With PBEsol + Boltzmann transport with a constant mean free path, we obtain for tetragonal Ba<sub>2</sub>Bi [I4/mmm, #139] (cell and coordinates from the r²SCAN meta-GGA) (remark: not checked against measurements; without dispersion, so weakly bound layers or chains may lie too far apart) a relative resistivity change in a transverse magnetic field (orbital effect, averaged over three axes, B times mean free path of 100 T nm) of 4.1 %, a relative resistivity change in a transverse magnetic field (orbital effect, averaged over three axes, B times mean free path of 1000 T nm) of 100 %, a longitudinal orbital MR (three-axis average, field × mean free path = 100 T nm) of 2.4 % and a longitudinal orbital MR (three-axis average, field × mean free path = 1000 T nm) of 32 %.